Calculated properties

| formula | space group | case | experimental value | method | result |
|---|---|---|---|---|---|
| hcp Au | P63/mmc | - | - | PET-MAD-S 1.6 (machine-learned potential) | lowest optical phonon at the zone centre (negative if imaginary) 39.14 cm⁻¹ |
| silver aluminum gallium sulfide Ag2AlGaS4 | I-4 | - | - | PET-OMAD-S+D3(BJ) (machine-learned potential) | lowest optical phonon at the zone centre (negative if imaginary) 26.97 cm⁻¹ |
| lanthanum cobalt copper silicide LaCoCuSi2 | I-4m2 | - | - | PET-OMat-S (machine-learned potential) | lowest optical phonon at the zone centre (negative if imaginary) 123.4 cm⁻¹ |
| tetragonal PbTiO3 | P4mm | +2.4% biaxial strain in the (001) plane, other dimensions held | unstrained PbTiO3 (P4mm): electronic permittivity 6.25, refractive index 2.668 (ceramic, at 633 nm) | GGA-PBEsol | lowest optical phonon at the zone centre (negative if imaginary) 76.81 cm⁻¹; mean electronic relative permittivity 6.982; long-wavelength refractive index (mean over directions) 2.642; birefringence (extraordinary less ordinary index) -0.100 |
| Pt6GeSi2 | P-6 | - | - | PET-OMat-S (machine-learned potential) | lowest optical phonon at the zone centre (negative if imaginary) -26.97 cm⁻¹ |
| SnGeSSe | R3m | - | - | MACE-MPA-0 (machine-learned potential) | lowest optical phonon at the zone centre (negative if imaginary) 64.82 cm⁻¹ |
| indium gallium aluminum nitride In2GaAlN4 | Cm | - | - | GGA-PBEsol | lowest optical phonon at the zone centre (negative if imaginary) 91.60 cm⁻¹ |
| intermetallic CoCuSn | P6_3/mmc | - | - | MACE-MPA-0 (machine-learned potential) | lowest optical phonon at the zone centre (negative if imaginary) 29.23 cm⁻¹ |
| tantalum niobium nitride TaNbN2 | P-6m2 | - | - | PET-OMat-S (machine-learned potential) | lowest optical phonon at the zone centre (negative if imaginary) 169.4 cm⁻¹ |
| ringwoodite (Mg2SiO4) | - | - | - | r²SCAN | lowest optical phonon at the zone centre (negative if imaginary) 213.3 cm⁻¹ |
| niobium ruthenium oxide NbRu3O8 | Cmmm | - | - | MACE-MPA-0 (machine-learned potential) | lowest optical phonon at the zone centre (negative if imaginary) 89.26 cm⁻¹ |
| epsilon-FeSi | P2_13 | - | - | GGA-PBEsol | lowest optical phonon at the zone centre (negative if imaginary) 210.6 cm⁻¹ |
| intermetallic BaLaCd10 | Pmmm | - | - | PET-MAD-S 1.6 (machine-learned potential) | lowest optical phonon at the zone centre (negative if imaginary) 31.70 cm⁻¹ |
| GePbC2 | P-6m2 | - | - | LDA | lowest optical phonon at the zone centre (negative if imaginary) -269.0 cm⁻¹ |
| CSiO4 | I-4 | - | - | GGA-PBE | lowest optical phonon at the zone centre (negative if imaginary) 220.5 cm⁻¹ |
| potassium lithium fluoride K5LiF6 | P-3m1 | - | - | SevenNet-0 (machine-learned potential) | lowest optical phonon at the zone centre (negative if imaginary) -207.6 cm⁻¹ |
| lutetium yttrium tantalum oxide LuYTa2O8 | P2 | - | - | MACE-MPA-0 (machine-learned potential) | lowest optical phonon at the zone centre (negative if imaginary) 56.51 cm⁻¹ |
| pseudocubic CdIn2Se4 | - | +4.5% shear deformation between [110] and [001] | - | GGA-PBEsol | lowest optical phonon at the zone centre (negative if imaginary) 49.49 cm⁻¹ |
| aluminum tantalum niobium oxide Al2TaNbO8 | Cm | - | - | MACE-MPA-0 (machine-learned potential) | lowest optical phonon at the zone centre (negative if imaginary) 101.3 cm⁻¹ |
| BePbAs2 | R3m | - | - | PET-MAD-S 1.6 (machine-learned potential) | lowest optical phonon at the zone centre (negative if imaginary) 49.28 cm⁻¹ |
| PbGe2Se3 | P-3m1 | - | - | PET-MAD-S 1.6 (machine-learned potential) | lowest optical phonon at the zone centre (negative if imaginary) -80.86 cm⁻¹ |
| rubidium lanthanum sulfide RbLaS2 | R-3m | biaxially strained by +2% in the (0001) plane | - | GGA-PBE | lowest optical phonon at the zone centre (negative if imaginary) 61.75 cm⁻¹ |
| indium gallium nitride InGaN2 | R-3m | at 4 gigapascals | - | MACE-MPA-0 (machine-learned potential) | lowest optical phonon at the zone centre (negative if imaginary) 113.4 cm⁻¹ |
| gray antimony (Sb) | - | biaxially strained by +2% in the (0001) plane | - | LDA | lowest optical phonon at the zone centre (negative if imaginary) 83.23 cm⁻¹ |
| anti-CdCl2-type Cs2O | - | biaxially strained by -3.6% in the (0001) plane | - | GGA-PBEsol | lowest optical phonon at the zone centre (negative if imaginary) 51.39 cm⁻¹; mean electronic relative permittivity 4.838; long-wavelength refractive index (mean over directions) 2.199 |
| L12 PdCu3 | - | biaxially strained by +1% in the (111) plane | - | GGA-PBEsol | lowest optical phonon at the zone centre (negative if imaginary) 144.0 cm⁻¹ |
| C40 CrSi2 | P6_222 | - | - | LDA | lowest optical phonon at the zone centre (negative if imaginary) 209.9 cm⁻¹ |
| YScAl2O6 | P-3m1 | - | - | GGA-PBE | lowest optical phonon at the zone centre (negative if imaginary) 118.8 cm⁻¹ |
| Zr6CuZn | Pm-3 | - | - | SevenNet-0 (machine-learned potential) | lowest optical phonon at the zone centre (negative if imaginary) 38.17 cm⁻¹ |
| Na2Au2TeSe | P4mm | at 1.5 gigapascals | - | GGA-PBEsol | lowest optical phonon at the zone centre (negative if imaginary) -64.29 cm⁻¹ |
| ruthenium silicide RuSi2 | Fm-3m | at the lattice parameters of NiSi2 | - | PET-MAD-S 1.6 (machine-learned potential) | lowest optical phonon at the zone centre (negative if imaginary) 330.9 cm⁻¹ |
| Cu4ICl3 | P-43m | biaxially strained by -1% in the (111) plane | - | r²SCAN | lowest optical phonon at the zone centre (negative if imaginary) 35.82 cm⁻¹ |